BiYO3 (C2/c) was studied in r2SCAN meta-GGA, where its single-axis rms displacement u_rms (Y, 298 K) equals 0.078 angstrom, its single-axis rms displacement u_rms (Bi, 298 K) equals 0.091 angstrom and its single-axis rms displacement u_rms (O, 298 K) equals 0.110 angstrom.
Within r2SCAN meta-GGA, Sr4LaO10B3 (Cm) is found to have a single-axis rms displacement u_rms (Sr, 298 K) of 0.101 angstrom, a single-axis rms displacement u_rms (La, 298 K) of 0.091 angstrom, a single-axis rms displacement u_rms (B, 298 K) of 0.089 angstrom and a single-axis rms displacement u_rms (O, 298 K) of 0.117 angstrom.